compound  space group  method  lowest of the three principal plasma energies [eV]  solar absorptivity of a planar surface [%]  localised surface plasmon Q factor (−ε1/ε2) for 633 nm light  R at 633 nm [%]  light transmittance τv of a layer of thickness 10 nm under daylight illumination [%]  reflectivity difference ΔR between polarisations at λ = 633 nm [points]
sodium aluminum oxide Na2AlO2  No. 166  r2SCAN+rVV10  0.18  38  3.44  66  98  80